DFT results

Within rev-vdW-DF2, PF3 adsorbed on Rh(111) precovered with 6.0 Cl per nm² (1.01 nm² cell) is found to have a d(P_ads–Rh_surf), shortest of 2.15 Å and a F–P bond distance in the adsorbate of 1.57 Å.